DFT results

1. Cd3HgTe4 in P3m1: HSE06 computed minimum vertical band gap 0.933 eV; vs experiment: Cd0.75Hg0.25Te (alloy, F-43m): optical gap 1.03 eV (film, electrodeposited, annealed at 300 C, optical absorption)
2. orthorhombic Sr2GeO4 in Fddd, no. 70, (010) face, 10.4 Å film: HSE06 computed minimum vertical band gap 4.195 eV
3. PbZnTe2 in R3m, sheet, 1 layer: LDA computed minimum vertical band gap 1.381 eV
4. orthorhombic PbAgI3 in Cmc21, no. 36, freestanding sheet, 1 layer: HSE12s computed minimum vertical band gap 3.344 eV
5. Na6CdGe2 in C2/m: MGGAC computed minimum vertical band gap 0.430 eV
6. trigonal ScKSe2 in P-3m1, no. 164, (11-20) face, 13.7 Å film: HSE06 computed minimum vertical band gap 2.445 eV
7. monoclinic In2Cu2MgS5 in Cm, no. 8, (010) face, 3.9 Å film: r²SCAN computed minimum vertical band gap 1.362 eV
8. orthorhombic Cu2SiS2Se in Imm2, no. 44, (010) face, 5.5 Å film: HSE06 computed minimum vertical band gap 1.705 eV
9. hexagonal Al2GaAs3 in P63mc, no. 186, (10-10) face, 3.5 Å film: HSEsol computed minimum vertical band gap 2.926 eV
10. tetragonal Ga4InAs5 in I-4m2, no. 119, (100) face, 8.1 Å film: HSE06 computed minimum vertical band gap 1.724 eV; vs experiment: Ga0.8In0.2As (alloy, F-43m): band gap 1.13 eV (film, 300 K, direct, epitaxial single crystal on (100) GaAs, n = 1e17 to 1e18 cm-3, electroreflectance)
11. rhombohedral SnGe4S2Se3 in R3m, no. 160: HISS (remark: doubtful) computed minimum vertical band gap 0.403 eV
12. rhombohedral AgNa4Cl5 in R-3m, no. 166, (11-20) face, 7.9 Å film: HSE12 computed minimum vertical band gap 4.789 eV
13. AlSiCN in P3m1, (11-20) surface, 6.2 Å film: WC computed minimum vertical band gap 2.447 eV
14. AlNbO4 in C2/c: HSEsol computed minimum vertical band gap 4.449 eV, hole effective mass (harmonic mean over directions) 1.048 m0
15. rhombohedral LuNa3Cl6 in R-3, no. 148, (10-10) face, 8.1 Å film: HSE06 computed minimum vertical band gap 6.010 eV
16. tetragonal BiBaLi in P4/nmm, no. 129, (100) face, 7.5 Å film: r²SCAN computed minimum vertical band gap 1.133 eV
17. monoclinic Al3Ga2P5 in C2, no. 5, (100) face, 17.3 Å film: PBEsol+D3(BJ) computed minimum vertical band gap 1.026 eV
18. Bi2Sb4S3Te6 in Cm, sheet, 1 layer: HSE06+D3 computed minimum vertical band gap 1.234 eV
19. hexagonal PbTe in P63/mmc, no. 194, (11-20) face, 13.5 Å film: SCAN+rVV10 computed minimum vertical band gap 0.897 eV; vs experiment: bulk PbTe (rocksalt, Fm-3m): smallest direct gap 0.32 eV (300 K, direct)
20. CsCl-type KF, (110) face, 6.7 Å film: r²SCAN computed minimum vertical band gap 5.425 eV; vs experiment: bulk KF (Fm-3m): band gap 10.8 eV
21. Li2BrI in Cm, (010) surface, 8.6 Å film: HISS computed minimum vertical band gap 5.929 eV
22. rhombohedral CuGePS in R3m, no. 160, (11-20) face, 9.3 Å film: HISS computed minimum vertical band gap 1.480 eV
23. rhombohedral In4PSb3 in R3m, no. 160, (11-20) face, 9.0 Å film: HSE06 computed minimum vertical band gap 1.367 eV
24. rhombohedral Th2S2SeH2 in R-3m, no. 166, freestanding sheet, 2 layers: rVV10 computed minimum vertical band gap 2.710 eV
25. monoclinic CdAg2SiSSe3 in Cm, no. 8: HSE06 computed minimum vertical band gap 1.589 eV
26. orthorhombic Ag2GeS2Te in Imm2, no. 44, (010) face, 5.9 Å film: r²SCAN computed minimum vertical band gap 0.671 eV
27. monoclinic WTi2CaO8 in C2/m, no. 12, (100) face, 10.5 Å film: HSE06 computed minimum vertical band gap 3.370 eV
28. cubic TlAt in Fm-3m, no. 225, (001) face, 7.0 Å film: HISS (remark: doubtful: the k-points may have missed a band edge, or a crossing of bands) computed minimum vertical band gap 3.064 eV
29. CsO3Cl in R3m, (11-20) surface, 6.3 Å film: HSE06@PBE computed minimum vertical band gap 6.787 eV
30. monoclinic Zn2Hg2CdTe5 in C2, no. 5, (100) face, 20.0 Å film: vdW-DF3-opt2 computed minimum vertical band gap 0.704 eV
31. monoclinic Al6PAs5 in C2, no. 5, (100) face, 12.0 Å film: LDA computed minimum vertical band gap 1.028 eV
32. Pb5SSe2Te2 in Immm, (100) surface, 8.8 Å film: WC computed minimum vertical band gap 0.715 eV